First-principles data

Crystal	Case	Method	Remark	Result
O_i defect in amorphous In-Zn oxide, cation ratio In:Zn = 1:2	at a site where it rests at charge 0 as a peroxide ion, with O bonded to Zn at 1.94 Å, In at 2.29 Å, In at 2.55 Å, and O bonded to Zn at 1.99 Å, In at 2.18 Å	HSE06 (relaxed in HSE06)	a learned potential made the glass; not checked against measurements, and a related check on crystals missed; one site in one model	correlation energy U -0.50 eV
MeSH adsorbed on bare W(110)	non-dissociative adsorption, θ = 0.88 nm⁻²	r2SCAN+rVV10	at best metastable, as a reacted form is lower in r2SCAN+rVV10	net QTAIM charge of the adsorbate -0.20 e; adsorption-induced work function change -0.92 eV